{"compound": "α-quartz SiO2", "space_group": "P3221, No. 154", "system": "fluorine–carbon complex (F_O–C_Si), charge 0, spin 1/2, about C1 symmetry, nucleus: O with 1 C at 1.34 Å and 1 Si at 1.60 Å, 1.34 Å from the atom with the most spin", "method": "HSE06", "Fermi contact hyperfine coupling a_iso of ¹⁷O [MHz]": -41.1, "¹⁷O anisotropic HFCC A_aniso (A∥ = A_iso + 2A_aniso) [MHz]": -15.5, "¹⁷O quadrupolar coupling constant CQ [MHz]": -10.2, "asymmetry of the EFG tensor": 0.16, "site spin magnetisation (Voronoi-cell integration) [electrons]": 0.090, "s-projected spin magnetization within the atom's PAW sphere [electrons]": 0.004}
{"compound": "ferroelectric orthorhombic HfO2", "system": "fluorine dopant on an oxygen site (F_O), charge 0, spin 1/2, on the O site with 3 Hf at a mean 2.10 Å, about C1 symmetry, nucleus: O with 4 Hf at 2.12 to 2.21 Å, 2.14 Å from the atom with the most spin", "method": "PBEsol on HSE06 geometries", "remark": "this charge is never the stable one; the electron may be partly the host's own", "Fermi contact hyperfine coupling a_iso of ¹⁷O [MHz]": -5.19, "¹⁷O anisotropic HFCC A_aniso (A∥ = A_iso + 2A_aniso) [MHz]": -6.46, "¹⁷O quadrupolar coupling constant CQ [MHz]": 0.78, "site spin magnetisation (Voronoi-cell integration) [electrons]": 0.086}